Computed values

V_O+NH near the interface of amorphous SiO2 on amorphous InGaZnO4 (1.6 Å from interface 1 on the amorphous SiO2 side) was studied in DFT-HSE06 (remark: one site in one model; a metastable level; the passivant doesn't stay bonded at the defect; this method missed its lab check), where its transition level above valence band of amorphous InGaZnO4 (+2/+1) equals 0.49 eV. Zn_Al near the a-Al2O3/a-InGaZnO4 interface (layer: amorphous Al2O3, distance from interface 2: 0.4 Å, bonded atoms: 4 O) was studied in TASK (remark: one site in one model; one charge is only metastable; the glass itself may hold the carrier; involves a charge at which the stack's own anions bond to each other; not converged with the cell's size; the same calculation in HSE06 missed its lab check), where its transition level above valence band of amorphous InGaZnO4 (+1/0) equals -0.06 eV.